Calculated properties

| compound | space group | method | result |
|---|---|---|---|
| C6H12N2S2 | P2_1/c | r2SCAN+rVV10 | number of electrons in occupied 3p states per S atom 4.1; DOS-weighted average of E − E_VBM over occupied S 3p states -2.21 eV |
| TlH2PO3 | Pna21 | r2SCAN | number of electrons in occupied 6s states per Tl atom 1.9; DOS-weighted average of E − E_VBM over occupied Tl 6s states -2.40 eV; number of electrons in occupied 6p states per Tl atom 0.5; DOS-weighted average of E − E_VBM over occupied Tl 6p states -2.83 eV; number of electrons in occupied 1s states per H atom 0.7; DOS-weighted average of E − E_VBM over occupied H 1s states -5.32 eV |
| Tl3U2PuSe6 (thallium uranium plutonium selenide) | C2/m | r2SCAN+rVV10 | number of electrons in occupied 6s states per Tl atom 1.9; DOS-weighted average of E − E_VBM over occupied Tl 6s states -5.60 eV; number of electrons in occupied 6p states per Tl atom 0.9; number of electrons in occupied 6d states per U atom 2.1; number of electrons in occupied 5f states per U atom 3.1; DOS-weighted average of E − E_VBM over occupied U 5f states -0.57 eV |
| EuYGe2O7 | C2 | r2SCAN | number of electrons in occupied 5d states per Eu atom 1.1; DOS-weighted average of E − E_VBM over occupied Eu 5d states -2.64 eV; number of electrons in occupied 4f states per Eu atom 6.2; DOS-weighted average of E − E_VBM over occupied Eu 4f states -0.83 eV; number of electrons in occupied 4d states per Y atom 1.1; DOS-weighted average of E − E_VBM over occupied Y 4d states -2.66 eV |
| K2LiAlCl6 (potassium lithium aluminum chloride) | Fm-3m | r2SCAN | number of electrons in occupied 3p states per K atom 6.0; DOS-weighted average of E − E_VBM over occupied K 3p states -11.66 eV; number of electrons in occupied 3p states per Al atom 1.6; number of electrons in occupied 3p states per Cl atom 5.6; DOS-weighted average of E − E_VBM over occupied Cl 3p states -1.60 eV |
| C6H22Cl4N2Sn | P-1 | r2SCAN+rVV10 | number of electrons in occupied 2p states per N atom 3.5; DOS-weighted average of E − E_VBM over occupied N 2p states -6.94 eV; number of electrons in occupied 1s states per H atom 0.7; DOS-weighted average of E − E_VBM over occupied H 1s states -5.50 eV; number of electrons in occupied 5s states per Sn atom 1.1; DOS-weighted average of E − E_VBM over occupied Sn 5s states -6.19 eV |
| Sb2Te3 | C2/m | r2SCAN+rVV10 | number of electrons in occupied 5s states per Sb atom 1.9; DOS-weighted average of E − E_VBM over occupied Sb 5s states -8.93 eV; number of electrons in occupied 5p states per Sb atom 2.8; number of electrons in occupied 5s states per Te atom 1.9; DOS-weighted average of E − E_VBM over occupied Te 5s states -11.07 eV; number of electrons in occupied 5p states per Te atom 4.2 |
| La2Ag4InGa3 | P-4m2 | r2SCAN | number of electrons in occupied 5d states per La atom 2.1; occupied La 5d band center relative to the Fermi level -1.99 eV; number of electrons in occupied 4f states per La atom 0.1; occupied La 4f band center relative to the Fermi level -1.52 eV; number of electrons in occupied 4d states per Ag atom 9.7; occupied Ag 4d band center relative to the Fermi level -5.20 eV |
| Rh2HfSn | I4/mmm | r2SCAN | number of electrons in occupied 5p states per Sn atom 2.8; occupied Sn 5p band center relative to the Fermi level -4.32 eV |
| Cu2GeTe4 | I-42m | r2SCAN+rVV10 | number of electrons in occupied 3d states per Cu atom 9.7; occupied Cu 3d band center relative to the Fermi level -2.81 eV; number of electrons in occupied 4s states per Ge atom 1.5; occupied Ge 4s band center relative to the Fermi level -9.27 eV; number of electrons in occupied 4p states per Ge atom 2.5; number of electrons in occupied 5s states per Te atom 1.8 |
| intermetallic Sc2Pt5Ga | Pbam | r2SCAN | number of electrons in occupied 3d states per Sc atom 1.8; occupied Sc 3d band center relative to the Fermi level -4.06 eV; number of electrons in occupied 5d states per Pt atom 9.0; occupied Pt 5d band center relative to the Fermi level -4.20 eV; number of electrons in occupied 4s states per Ga atom 1.2; occupied Ga 4s band center relative to the Fermi level -8.11 eV |
| MgZn2O3 (magnesium zinc oxide) | Cc | r2SCAN | number of electrons in occupied 3d states per Zn atom 9.9; DOS-weighted average of E − E_VBM over occupied Zn 3d states -4.33 eV; number of electrons in occupied 2p states per O atom 5.4; DOS-weighted average of E − E_VBM over occupied O 2p states -2.52 eV |
| intermetallic ScV4Mn5 | P4/mmm | r2SCAN | number of electrons in occupied 3d states per Sc atom 2.0; occupied Sc 3d band center relative to the Fermi level -1.37 eV; number of electrons in occupied 3d states per V atom 3.9; occupied V 3d band center relative to the Fermi level -1.78 eV; number of electrons in occupied 3d states per Mn atom 5.7; occupied Mn 3d band center relative to the Fermi level -2.51 eV |
| Sr2CoTaO6 (strontium cobalt tantalum oxide) | Fm-3m | r2SCAN+U | number of electrons in occupied 3d states per Co atom 7.1; DOS-weighted average of E − E_VBM over occupied Co 3d states -2.23 eV; number of electrons in occupied 5d states per Ta atom 2.5; DOS-weighted average of E − E_VBM over occupied Ta 5d states -3.86 eV; number of electrons in occupied 2p states per O atom 5.1; DOS-weighted average of E − E_VBM over occupied O 2p states -2.43 eV |
| MnSiO3 clinopyroxene | - | r2SCAN+U | number of electrons in occupied 3d states per Mn atom 5.2; DOS-weighted average of E − E_VBM over occupied Mn 3d states -2.45 eV; number of electrons in occupied 3p states per Si atom 0.9; DOS-weighted average of E − E_VBM over occupied Si 3p states -6.05 eV; number of electrons in occupied 2p states per O atom 5.2; DOS-weighted average of E − E_VBM over occupied O 2p states -4.36 eV |
| intermetallic Ca4Rh2CuZn | P-6m2 | r2SCAN+rVV10 | number of electrons in occupied 4d states per Rh atom 9.0; occupied Rh 4d band center relative to the Fermi level -2.03 eV; number of electrons in occupied 3d states per Cu atom 9.8; occupied Cu 3d band center relative to the Fermi level -3.09 eV; number of electrons in occupied 3d states per Zn atom 10; occupied Zn 3d band center relative to the Fermi level -7.30 eV |
| KLi6SbO6 | R-3m | r2SCAN | number of electrons in occupied 2p states per O atom 5.3; DOS-weighted average of E − E_VBM over occupied O 2p states -1.64 eV |
| SrAg2SnGe (strontium silver tin germanide) | I4mm | r2SCAN | number of electrons in occupied 4s states per Ge atom 1.6; occupied Ge 4s band center relative to the Fermi level -8.52 eV; number of electrons in occupied 4p states per Ge atom 3.5; occupied Ge 4p band center relative to the Fermi level -2.54 eV |
| Ba2Tb2Co4O11 (barium terbium cobalt oxide) | P2 | r2SCAN+U | number of electrons in occupied 5p states per Ba atom 5.9; occupied Ba 5p band center relative to the Fermi level -11.33 eV; number of electrons in occupied 5d states per Tb atom 1.2; occupied Tb 5d band center relative to the Fermi level -3.55 eV; number of electrons in occupied 3d states per Co atom 7.0; occupied Co 3d band center relative to the Fermi level -3.90 eV |
| ScAg3Al2 | P63/mmc | r2SCAN | number of electrons in occupied 3d states per Sc atom 2.0; occupied Sc 3d band center relative to the Fermi level -1.83 eV; number of electrons in occupied 4d states per Ag atom 9.7; occupied Ag 4d band center relative to the Fermi level -5.56 eV; number of electrons in occupied 3p states per Al atom 2.6; occupied Al 3p band center relative to the Fermi level -3.19 eV |
| intermetallic RbAu3Ga2 | Pnma | r2SCAN | number of electrons in occupied 4p states per Rb atom 6.0; occupied Rb 4p band center relative to the Fermi level -12.25 eV; number of electrons in occupied 5d states per Au atom 9.7; occupied Au 5d band center relative to the Fermi level -4.80 eV; number of electrons in occupied 4s states per Ga atom 1.3; occupied Ga 4s band center relative to the Fermi level -6.89 eV |
| ordered BaAu2Ge0.5Si1.5 | P-4m2 | r2SCAN | number of electrons in occupied 4p states per Ge atom 3.0; occupied Ge 4p band center relative to the Fermi level -3.25 eV; number of electrons in occupied 3p states per Si atom 3.2; occupied Si 3p band center relative to the Fermi level -3.06 eV |
| ScAsS | Pnma | r2SCAN | number of electrons in occupied 3d states per Sc atom 1.7; number of electrons in occupied 4s states per As atom 1.7; DOS-weighted average of E − E_VBM over occupied As 4s states -10.71 eV; number of electrons in occupied 4p states per As atom 3.4; DOS-weighted average of E − E_VBM over occupied As 4p states -3.29 eV; number of electrons in occupied 3p states per S atom 4.8 |
| ordered MoTe1.5S0.5 | P3m1 | r2SCAN+rVV10 | number of electrons in occupied 4d states per Mo atom 5.4; DOS-weighted average of E − E_VBM over occupied Mo 4d states -2.86 eV; number of electrons in occupied 5s states per Te atom 1.8; DOS-weighted average of E − E_VBM over occupied Te 5s states -11.67 eV; number of electrons in occupied 5p states per Te atom 4.0; DOS-weighted average of E − E_VBM over occupied Te 5p states -3.50 eV |